formula  space group  system  functional  remark  result
wurtzite GaN  P63mc  Ge on N's site, charge +2, spin 3/2, about C3v symmetry, nucleus: N with 4 Ga at 1.90 to 1.97 Å, 3.25 Å from the atom with the most spin, mean of 6 alike  r2SCAN on HSE06 geometries  in a test radical the isotropic part was over 25% off the all-electron value  isotropic hyperfine parameter A_iso of ¹⁴N 4.12 MHz; dipolar hyperfine coupling T of ¹⁴N (A∥ = A_iso + 2T) 1.61 MHz
amorphous Ga-Zn oxide (Ga:Zn = 1:5)  -  O atom (neighbours Zn at 1.85 Å (which has 3 O), Zn at 1.89 Å (4 O), Zn at 1.89 Å (4 O); 3.14 Å from the defect) at interstitial H (charge 0; as H on metal; nearest metals Zn at 1.7 Å, Zn at 1.8 Å, Zn at 3.1 Å, Zn at 3.3 Å and Ga at 3.3 Å)  HSE06 on r2SCAN geometries  a learned potential made the glass; the structure isn't a minimum in HSE06; this form is never the stable one in HSE06  s-orbital spin population in the atom's PAW sphere 0.002 electrons; n_p↑ − n_p↓ within the atomic PAW sphere 0.071 electrons
bixbyite indium oxide  -  zinc replacing indium, charge 0, spin 1/2, on the In site with 6 O at a mean 2.19 Å, about C2 symmetry, nucleus: In with 6 O at 2.12 to 2.24 Å, 2.24 Å from the atom with the most spin, mean of 2 alike  PBEsol on HSE06 geometries  a lower, rearranged state exists  C_Q(¹¹⁵In) 136 MHz; spin-up minus spin-down electron count in the atom's Voronoi cell -0.002 electrons
reaction Rh(hfac)(CO)2(g) + 1/2 SiH4(g) → Rh(s) + 1/2 SiH3OC(CF3)(CHC(CF3)(O))(g) + 1/2 Hhfac(g) + 2 CO(g)  -  Hhfac: hexafluoroacetylacetone (enol), hfac: hexafluoroacetylacetonate  r2SCAN+rVV10//rev-vdW-DF2  this method missed its lab check, putting depositions too far uphill  E_elec(products) − E_elec(reactants) 1.16 eV; reaction free energy at 200 °C with each gas at 1 bar -0.02 eV; reaction free energy at 300 °C with each gas at 1 bar -0.25 eV; reaction free energy at 400 °C with each gas at 1 bar -0.48 eV
lone iridium adatom at a B step on Ir(111) whose edge has silicon in every second site  -  -  RPBE  the same calculation in r2SCAN+rVV10 missed its lab check on barriers; the adatom is metastable, as it's lower once it enters or rearranges the surface; the added element's arrangement is assumed  hop barrier on the terrace at the top of the step 0.387 eV; step-edge diffusion barrier (hopping along the step's foot) 1.275 eV; E_hop for descent over the step (from the upper edge) 0.563 eV; additional step-edge barrier for hopping down, taken as descent saddle energy minus terrace saddle energy -0.674 eV; interlayer diffusion barrier by the exchange (push-out) mechanism, from the upper step edge 0.425 eV; Ehrlich–Schwoebel barrier for exchange (step-descent saddle energy minus terrace saddle energy) -0.813 eV
the reaction Ni(acac)2* → Ni(CH3C(O)CC(CH3)O)(acac)* + H* on Al/Ni-terminated NiAl(110) precovered with 12.2 Al per nm²  -  1.64 nm² cell, acac: acetylacetonate  RPBE//rev-vdW-DF2  -  transition-state energy referenced to the vapour-phase reactant 1.43 eV
Σ9 (552)/(-1-12)[1-10] asymmetric tilt grain boundary in CsCl-type IrAl  -  -  r²SCAN  not checked against measurements  GB energy 1.64 J m⁻²; interface excess volume per area 0.49 Å
c-silicon  -  oxygen-carbon pair (O_i–C_i), most stable geometry for each charge state  HSE  -  change in defect formation energy at -1.5% volumetric strain under hydrostatic deformation, charge state 0 144 meV; change in defect formation energy at +1.5% volumetric strain under hydrostatic deformation, charge state 0 -138 meV; strain-induced change in formation energy of the defect in charge state 0, most favourable orientation, (001) biaxial strain of -2% -160 meV; strain-induced change in formation energy of the defect in charge state 0, most favourable orientation, (001) biaxial strain of +2% -436 meV; change in defect formation energy at -1% strain under uniaxial stress along [110] for charge state 0, most favorable orientation -62 meV; change in defect formation energy at +1% strain under uniaxial stress along [110] for charge state 0, most favorable orientation -163 meV
aqueous [CeF(OH)(H2O)6]⁺  -  dodecahedral, doublet  B3LYP-D4/C-PCM with 12 explicit outer waters  -  average cerium–fluorine bond length 2.326 Å; mean Ce–OH bond distance 2.411 Å; average Ce–OH₂ bond length 2.643 Å; number of hydrogen bonds donated to outer-sphere water molecules 12; number of H-bonds accepted from outer-shell waters 7
amorphous Ga2O3  -  Ga atom (bonded to 4 O; 2.48 Å from the defect) at interstitial H (charge +1; as a hydroxyl; nearest metals Ga at 2.5 Å, Ga at 2.6 Å, Ga at 2.9 Å, Ga at 3.0 Å and Ga at 3.3 Å)  r²SCAN  such values missed their lab check; a learned potential made the glass  ⁷¹Ga C_Q 21.6 MHz; quadrupole asymmetry parameter η 0.42
B4C (boron carbide)  No. 8  silicon interstitial  DD-RSH-CAM  -  Si–C nearest-neighbour bond length for charge +4 1.83 Å; Si–C nearest-neighbour bond length for charge +2 1.91 Å; Si–B nearest-neighbour bond length for charge -1 1.83 Å
gas-phase reaction BiF2 → BiF + F  -  -  PBE0-D3(BJ)  not checked against measurements; spin-orbit coupling is treated only roughly  enthalpy of bond dissociation at 298 K 355.9 kJ mol⁻¹; molar reaction entropy Δ_rS_m at 298 K and 1 bar 106 J/(mol K)
β-Si3N4(0001) with 6.0 surface NH2 and 6.0 surface NH species per square nanometre  -  reaction N-H* + SiI4 → N-SiI3* + HI (first ligand exchange), periodic surface cell, 1.50 nm²  HSE06-D3(BJ)//r2SCAN+rVV10 with a ωB97M-V cluster correction  not checked against measurements  adsorption energy before reaction (negative if bound) -0.66 eV; reaction energy with both reactants and products at infinite separation -0.64 eV; energy of reaction from isolated reactants to adsorbed products, before any product desorbs -1.13 eV; desorption energy of the gas-phase product 0.49 eV
surface-hydroxylated (0001) α-Al2O3 (areal density of bridging OH = 15.3 nm⁻²)  -  Cl atom (bonded to B; accepting 2 H bonds from O; one of 3 alike) of intact adsorbed BCl3, adsorption density 0.73 nm⁻²  HSE06 ΔSCF on r2SCAN+rVV10 geometries  not checked against measurements; a bond of the surface opens  ΔE_B(Cl 2p3/2) relative to B-bonded Cl in BCl3 gas -3.39 eV
clean Si(001)-(2×1) with a top layer of Ge  -  reaction SiH2Cl2(g) → SiHCl2* + H* (dissociative adsorption) at the two atoms of one dimer (bare Ge and bare Ge), periodic surface cell, 2.36 nm²  r2SCAN+rVV10  this method missed its lab check on barriers  activation barrier relative to the adsorbed state 0.58 eV; transition-state energy relative to the separated reactants 0.10 eV; backward reaction barrier 1.91 eV; overall activation energy, largest rise from any state to a later one 0.58 eV
reaction MoH2Cp2* → MoH2(Cp)* + (Cp)* on Mo(110) precovered with 1.7 (Cp) per nm²  -  cell cross-section 1.75 nm^2  r2SCAN+rVV10//rev-vdW-DF2  the same calculation in rev-vdW-DF2 missed its lab check on clean surfaces' barriers; the barrier may be far too high, as the path may not begin at the reactant's lowest pose  activation energy (E_a) relative to the adsorbed reactant state 1.07 eV; transition-state energy referenced to the vapour-phase reactant -3.54 eV
reaction Ru(O2CH)(g) + e⁻ → Ru⁺(g) + O2CH⁻(g) + e⁻  -  -  r2SCAN-D4//ωB97X-D3(BJ)  not checked against measurements; an atom's spin-orbit lowering may be too small  thermodynamic threshold (T = 0 K) 7.80 eV
SiFI3 adsorbed on Si-terminated PtSi(011) (axes b < a < c)  -  -  r2SCAN+rVV10//rev-vdW-DF2  the same calculation in rev-vdW-DF2 missed its lab check; a pose with a barely broken bond is lower; some starts fell apart, so it may be short-lived  adsorbate binding energy (negative = attractive) -0.70 eV; formation energy with HF(g), SiH4(g), HI(g) and H2(g) as reference species -4.03 eV
reaction SiClBr2I(g) + e⁻ → SiBr2I(g) + Cl⁻(g)  -  -  CCSD(T)//ωB97X-D3(BJ)  not checked against measurements  thermodynamic threshold (T = 0 K) 0.90 eV
clean ruthenium (0001) surface  -  ordered monolayer of the phosphonic acid C2H7O3P (R-PO(OH)2 → RPO3H* + ½ H2, R = ethyl), 4.54 molecules/nm², 2 per cell  BEEF-vdW on rev-vdW-DF2 geometries  not checked against measurements  SAM formation energy per molecule vs the unfunctionalized surface and gas-phase precursor (negative if exothermic) -1.55 eV; work function of the bare surface 5.23 eV
Cu  Fm-3m  cleavage through a sheet of Mn on Cu sites in the (111) plane, 4.52 Mn per nm² or 1 per 4 primitive cells of the plane, neutral cell, cut between atomic planes 2.06 Å apart  RPBE on rescaled r2SCAN geometries  not checked against measurements  rigid ΔW_sep per Mn atom (doped minus pure crystal) 0.01 eV; critical stress σ_c for rigid cleavage, estimated at the r²SCAN peak-stress opening 17.2 GPa; relative change in peak traction compared with the pure crystal, estimated at the r2SCAN peak opening -1.0 %
Cl atom transfer from adsorbed Al(C2H5)2Cl to the Al-terminated Al3Ti(110) surface, leaving Al(C2H5)2*  -  -  harmonic transition-state theory on r2SCAN+rVV10//rev-vdW-DF2  the same calculation in rev-vdW-DF2 missed its lab check on barriers; only an estimate, as no saddle converged  log10(k_1/s⁻¹), forward step, T = 200 °C 12.8; log10(k_1/s⁻¹), forward step, T = 300 °C 12.7; log10(k_1/s⁻¹), forward step, T = 400 °C 12.7; log10(k_rev/s⁻¹) at 300 °C, per site at unit coverages 12.4; log10 of the fraction of gas-phase collisions with the surface that lead to reaction at 300 °C 0.0
gaseous InHMeCl  -  name: chlorohydrido(methyl)indium  ωB97X-D3(BJ)  -  r(In-H) (center to ligand) 1.703 Å; In–C distance 2.124 Å; In–Cl distance 2.347 Å; C-In-Cl bond angle 111 deg; C-In-H bond angle 136 deg; Cl-In-H bond angle 112 deg
hydroxylated monoclinic HfO2(-111) surface (2.3 terminal OH/nm², 2.3 bridging OH/nm²)  -  W atom (bonded to 6 C) of intact adsorbed W(CO)6, adsorption density 0.76 nm⁻²  r2SCAN ΔSCF on r2SCAN+rVV10 geometries  its lab check passed, but had no case like this; its calibration, in a metal, may not carry over; a bond of the surface opens; less sure for a transition metal in a compound  binding energy E_b of the tungsten 4f7/2 level with respect to the vacuum level of the surface without adsorbates (calibrated to one measured line) 36.52 eV